With HSE06 hybrid DFT, we obtain for Al$_{2}$Li$_{4}$S$_{7}$SeTl$_{2}$ (P1) (remark: doubtful: it includes the strain energy of another functional's geometry) an enthalpy of mixing ΔH$_{mix}$ from the I-4 end members Li$_{2}$TlAlSe$_{4}$ and Li$_{2}$TlAlS$_{4}$ of 2.333 meV/atom.

With r2SCAN+D3(BJ)+SOC, we obtain for Ge$_{2}$Pd$_{3}$SiTi$_{3}$ (10-10) (P-62m) (5.7 Å thick layer) a workfunction of 3.8 eV.

With r2SCAN+D3(BJ), we obtain for a neutral vacancy on the yttrium sublattice (next to 2 Pd and 2 Se) in Pd$_{2}$Se$_{2}$Y$_{7}$ (Imm2) (33-atom supercell, referenced to the pure elements) a defect formation energy of 2.7 eV.

With DFT-LDA, we obtain for a lead substitutional on bismuth in BiCu$_{4}$Sn$_{3}$ (Pmm2) (1/4 substitution) an electronic density of states near the Fermi level (within about 0.4 eV) of 0.350 states/eV per atom.

Calculations on CdHg3STe3 (Pmm2) with SevenNet-0 (machine-learned potential) yield a mean atomic volume of 34 A^3/atom.

Calculations on Ge$_{4}$La$_{4}$PbSn (P4/m) with r2SCAN meta-GGA yield a mass density of 7.229 g/cc, a ⟨d$_{NN}$⟩ of 2.899 Å, a lattice parameter along the a axis of 7.770 Å, a c of 4.460 Å, a mean interatomic distance between tin and its 4 nearest neighbouring atoms of 3.102 Å and a mean interatomic distance between lead and its 4 nearest neighbouring atoms of 3.144 Å.

Calculations on AgMgSc$_{4}$Zn$_{2}$ (11-20) (R-3m) (4.8 Å thick layer) with DFT (PBEsol) yield an electronic density of states near the Fermi level (within about 0.2 eV) of 1.428 states/eV per atom.

With r2SCAN meta-GGA, we obtain for a neutral C interstitial in Ti3Al2 (R-3m) (35-atom cell) an electronic density of states near the Fermi level (within about 0.4 eV) of 0.613 states/eV per atom, a spin polarisation in the vicinity of the Fermi level of -7.41 %, a total spin moment m$_{s}$ of the cell of 10.18 Bohr magnetons and a largest local magnetic moment (spin contribution) of 0.903 Bohr magnetons.